At the r2SCAN level, Mg2BiO4 (Fd-3m, #227) shows a volume of 12.3 Å³/atom.
At the r²SCAN+U level, Tutton salt Tl2Ni(SO4)2·6H2O shows a rms displacement along one axis at 0 K (Tl) of 0.048 Å, a rms displacement along one axis at 0 K (Ni) of 0.048 Å, a rms displacement along one axis at 0 K (H) of 0.136 Å, a rms displacement along one axis at 0 K (S) of 0.050 Å and a rms displacement along one axis at 0 K (O) of 0.074 Å.
At the r2SCAN level, GaLiS2 (Pna2_1, #33) (600 K) shows a frequency below which heat is carried (50%) of 53 cm-1 and a frequency below which heat is carried (90%) of 117 cm-1.
According to r2SCAN, SmSF (P4/nmm, #129) has an electronic permittivity of 5.37, an ionic permittivity of 9.61, a refractive index of 2.32, a birefringence of 0.281, a reflectance below the gap of 0.158 and an electronic polarisability of 7.31 Å³ per formula unit.
According to r2SCAN, xenotime TbPO4 has an isochoric specific heat at 298 K of 0.390 J/(g K).
At the r²SCAN+U level, LaMnSbO6 (P312) (at 600 K) shows a lattice thermal conductivity of 4.2 W/(m K), an isotopically pure lattice thermal conductivity of 4.2 W/(m K), a lattice thermal conductivity in 100 nm grains of 3.4 W/(m K), a lattice thermal diffusivity of 1.5 mm²/s, an isochoric heat capacity of 2.88 MJ/(m³ K) and a heat capacity weighted anharmonic linewidth percent of frequency of 2.2.
According to PBEsol + spin-orbit coupling, La5Sb3Br (P6_3/mcm, #193) has a phonon energy below which half of the resistivity at 77 K lies of 11 meV.
At the HSE06 + spin-orbit coupling level, TaAs2 (C2/m, #12) shows a undoped conductivity over relaxation time (third, 300 K) of 4.2 ×10¹⁸ per Ω m s, a undoped conductivity over relaxation time (third, 600 K) of 9.1 ×10¹⁸ per Ω m s and a undoped conductivity over relaxation time (third, 900 K) of 15 ×10¹⁸ per Ω m s.